Q: What does PBEsol on HSE06 geometries give for a vacancy of Hf in HfSiO4 [I41/amd] (charge -3, spin 1/2, about Cs symmetry, nucleus: O with 1 Si at 1.61 Å and 2 Hf at 2.13 to 2.30 Å, 2.74 Å from the atom with the most spin, mean of 2 alike) (remark: this charge is never the stable one; the sign means little, as η is near 1)?
A: The C_Q(¹⁷O) is -2.30 MHz.